Simulation summary

Task: estimate the PBEsol result for In5GaAl4Sb10 (#6) (remark: doubtful: the gap is so narrow that the bands may be inverted).
Answer: mean electron effective mass 0.02 electron masses

Task: estimate the LDA result for Y4Hf2TiSnO14 (#12).
Answer: mean electron effective mass 1.56 electron masses

Q: What does LDA give for the neutral sulfur vacancy (next to 1 Cu and 3 Ga) in CuGaS2 (#31) (calculated in a cell of 32 atoms)?
A: The density of states within about 0.4 eV of the Fermi level is 0.222 states/eV per atom.

Task: estimate the LDA result for a neutral N vacancy in Hf4CNS2 (P-3m1) (32-atom cell, from the pure elements) (remark: doubtful: it includes the strain energy of another functional's geometry).
Answer: formation energy 4.54 eV

Q: What does PET-OMat-S (machine-learned potential) give for neutral antisite zirconium on the hafnium sublattice in HfZrN2 (#141) (32-atom supercell, elemental reference states)?
A: The formation energy is -0.04 eV.

Task: estimate the PBE+D3 result for the (11-20) surface of Al2PAs (R3m) (11.9 Å film).
Answer: electron affinity 4.36 eV

Q: What does r2SCAN+rVV10 give for the neutral tellurium vacancy (site 1 of 4) in ZrMoTe4 (#11) (calculated in a cell of 24 atoms)?
A: The density of states within about 0.4 eV of the Fermi level is 0.445 states/eV per atom.

Q: What does optB88-vdW give for SnPbGe2F8 (#1) (remark: doubtful: it includes the strain energy of another functional's geometry)?
A: The energy of mixing from SnGeF4 and PbGeF4 in the P21 structure is 1.105 meV/atom.